First-principles data

| Compound | Case | Functional | Remark | Atoms-in-molecules (AIM) charge on Ru in the ground state [e] | Bader charge of Ru with the core hole (hole charge included) [e] |
|---|---|---|---|---|---|
| bare RuAl(110) | surface Ru atom (bonded to 6 Al and 4 Ru, and to Cl and Al of the adsorbate; 0.1 Å above the adsorbate-free surface's top heavy atom) beside reacted AlCl3 (split into AlCl2 (on Ru) and Cl (on Al and Ru)), coverage 1.00 per nm² | r2SCAN on r2SCAN+rVV10 geometries | other products may be lower | -1.68 | -1.49 |
| bare Ru(0001) | surface Ru atom (bonded to 9 Ru, and to N and Ta of the adsorbate; 0.2 Å above the adsorbate-free surface's top heavy atom) beside intact adsorbed Ta(NMe2)5, coverage 0.99 per nm² | r2SCAN on r2SCAN+rVV10 geometries | at best metastable, as a reacted form is lower | -0.01 | -0.27 |